Simulation summary

Task: estimate the r2SCAN result for a P atom occupying an O lattice site (site 1 of 2) in La<sub>3</sub>O<sub>6</sub>Y [R-3] (1/24 substitution).
Answer: substitution energy 6.99 eV